DFT results

SiHF* → SiH* + F* on W(110)
functional: harmonic transition-state theory on optB88-vdW//rev-vdW-DF2
remark: the same calculation in rev-vdW-DF2 missed its lab check on barriers
log10 of the forward rate constant in s⁻¹ (200 °C): 4.3
log10 of the forward rate constant in s⁻¹ (300 °C): 5.7
log10 of the forward rate constant in s⁻¹ (400 °C): 6.7
log10 of the backward rate constant in s⁻¹ (300 °C, per site at unit coverages): 7.2

gaseous PBr2, name: phosphorus dibromide
functional: ωB97X-D3(BJ)
zero-point energy: 0.062 eV

amorphous In-Ga-Zn oxide (In:Ga:Zn = 1:3:6), In atom (bonded to 5 O; 3.92 Å from the defect) at an O vacancy (charge +2; the missing O was bonded to 1 In and 2 Zn; nearest metals In at 2.3 Å, Zn at 2.6 Å, Zn at 2.9 Å, Zn at 2.9 Å and Zn at 3.1 Å)
functional: HSE06 on r2SCAN geometries
remark: such values missed their lab check, which had only other elements; a learned potential made the glass
quadrupole coupling C_Q of ¹¹⁵In: 250 MHz

β-Ga₂O₃ (#12), N at an interstitial site, net spin 2 μB at charge +1 and 1 μB at charge 0, in a metastable form at charge +1
functional: DD-r2SCAN
mass-weighted displacement ΔQ between the charge states (+1/0): 2.61 amu^½ Å
largest displacement of an atom between the charge states (+1/0): 0.21 Å

adsorbate-free (010) face of NiSi (Miller indices referred to the Pnma cell with b shortest), butanethiol adsorbed, 1.13 nm² cell
functional: transition-state theory on optB88-vdW//r2SCAN+rVV10
remark: not checked against measurements; the slab has a lower form
Arrhenius activation energy of molecular desorption (250 °C): 1.12 eV
log10 of the rate constant of molecular desorption in s⁻¹ (150 °C): 4.2
log10 of the rate constant of molecular desorption in s⁻¹ (250 °C): 6.8
log10 of the rate constant of molecular desorption in s⁻¹ (350 °C): 8.5
log10 of the rate constant of molecular desorption in s⁻¹ (450 °C): 9.7

cubic ZrC (#225), vacancy-mediated migration of Cu, on C's site, paired with a vacancy of C
functional: DFT-r2SCAN
magnetic moment of Cu (in the lowest state): 0.0 μB
relaxation volume (in the lowest state): 11.3 Å³
shortest Cu-Zr distance (in the lowest state): 2.53 Å

sinoite (Si₂ON₂), Ru on the Si site
functional: DFT-r2SCAN
remark: the spin is unsure
local moment on the Ru atom (charge -1, in its PAW sphere): 0.75 μB
local moment on the Ru atom (charge -3, in its PAW sphere): 0.75 μB
local moment on the Ru atom (charge -4, in its PAW sphere): 1.44 μB

adlayer of RuCp on Ru(10-15), 1.35 nm² cell
functional: r2SCAN+rVV10//rev-vdW-DF2
remark: not checked against measurements
mean formation energy per adsorbate (0.7 per nm², against Ru(s), CH4(g) and H2(g)): 4.29 eV
mean formation energy per adsorbate (1.5 per nm², against Ru(s), CH4(g) and H2(g)): 4.42 eV
mean formation energy per adsorbate (2.2 per nm², against Ru(s), CH4(g) and H2(g)): 4.51 eV
mean formation energy per adsorbate (3.0 per nm², against Ru(s), CH4(g) and H2(g)): 4.60 eV
mean formation energy per adsorbate (4.4 per nm², against Ru(s), CH4(g) and H2(g)): 5.68 eV

the aqueous cleavage of the Si-N bond of Si(NH2)-NH at a corner of the cage Si4(NH)6, whose other corners bear H (a cluster model of silicon nitride) by acid hydrolysis with H3O⁺, 3 further explicit waters, etchant at 1 mol/L, associative path
functional: PBE0-D3(BJ)/SMD//B3LYP-D4
remark: this method missed its lab check
Gibbs energy of the reactant complex relative to the separated reactants (25 °C): -28.2 kJ/mol
Gibbs energy of the first transition state relative to the separated reactants (Si-O forms, 25 °C): -4.4 kJ/mol
Gibbs energy of the intermediate relative to the separated reactants (adduct, 25 °C): -18.4 kJ/mol
Gibbs energy of the second transition state relative to the separated reactants (Si-N breaks, 25 °C): -14.3 kJ/mol
Gibbs energy of the product complex relative to the separated reactants (25 °C): -145.4 kJ/mol

H interstitial in amorphous In-Ga-Zn-O (In:Ga:Zn = 3:1:2), 168-atom sample no. 6
functional: DD-PBE0 + transition-state theory with r2SCAN prefactors
remark: a learned potential made the glass; the activation energy is too high, to judge by measurements; the highest saddle's energy is only estimated; corrected for the glass's own relaxation
activation energy of the defect's diffusivity (charge +1, 100 to 400 °C): 1.05 eV
log10 of the diffusivity's Arrhenius prefactor in cm²/s (charge +1, 100 to 400 °C): -2.2

gaseous MoO2(SiH2F)F
functional: ωB97X-D3(BJ)
remark: a species has a lower, rearranged form
dipole moment: 1.37 D

V_O defect in a stack of a-ZrO₂ sandwiched between TiN(001) electrodes, with added O at an areal density of 5.2 nm⁻², 6.0 Å from the electrode's outer plane at interface 1, in the amorphous ZrO2, at a site bonded to 3 Zr, 8.6×10¹³ per cm²
functional: DFT-HSE06
remark: one site in one model; the defect moves or rebonds away from this site; includes another atom's leaving its site
charge state at the electrode's Fermi level: 2 e
number of Bader electrons that the electrode gains from the defect: 0.83
shortest distance across the vacancy, Zr-Zr: 3.36 Å

free pair of neutral thallium and bismuth atoms, lowest electronic state found
functional: scalar-relativistic r2SCAN
highest occupied orbital energy (1.6 Å apart): -5.80 eV
highest occupied orbital energy (1.8 Å apart): -5.49 eV
highest occupied orbital energy (2 Å apart): -5.24 eV
highest occupied orbital energy (2.2 Å apart): -4.93 eV
highest occupied orbital energy (2.4 Å apart): -4.64 eV
highest occupied orbital energy (2.6 Å apart): -4.39 eV

clean Cu(111) compared with amorphous SiO₂ with an OH density of 4.1 nm⁻², initial uptake of Hf(NO3)4 after the inhibitor acetylacetone (enol) (100 Pa; a layer with a one-molecule gap in each cell wherever it stays), precursor at 10 Pa
functional: transition-state theory on r2SCAN+rVV10 (no better than guessing on published processes)
remark: this method missed its lab check on sticking probabilities; first steps on ideal surfaces, not a film's selectivity; one patch of a glass that a learned potential made; the limits are for a further step that takes 1 s or no time; the slab has a lower form; this approach missed its lab check on selectivity; uptake on Cu(111) may be too high
lower limit of log10 of the uptake rate on Cu(111) over that on SiO2 (150 °C): 0.0
upper limit of log10 of the uptake rate on Cu(111) over that on SiO2 (150 °C): 1.8

In-Ga-O in the amorphous phase (In:Ga at. ratio 3:1), Ga atom (bonded to 4 O; to 5 O without the defect; 2.81 Å from the defect) at interstitial H (charge +1; as a hydroxyl; nearest metals In at 2.6 Å, In at 2.6 Å, Ga at 2.8 Å, In at 2.8 Å and In at 3.2 Å)
functional: DFT-r2SCAN
remark: not checked against measurements; a learned potential made the glass; includes a lasting rearrangement of the glass; without the cell's charged background, about 0.2 eV higher per unit of positive charge; with the core hole its sign may differ
initial-state Ga 1s binding-energy shift (relative to its element's mean in the defect-free film): -0.04 eV
initial-state Ga 1s binding-energy shift (relative to the same atom without the defect): 0.10 eV

H-terminated Si(110) (one H per top Si atom) with 2.4 HCl per nm² adsorbed, 1.25 nm² cell
functional: r2SCAN+rVV10
remark: a rebuilt layer, which a real surface needn't reach; from a provisional projection
mean ICOHP of the intact back bonds to Si before the modification (lifted surface Si bonded to 2 Cl of the added atoms): -5.58 eV
mean ICOHP of the intact back bonds to Si after the modification (lifted surface Si bonded to 2 Cl of the added atoms): -5.58 eV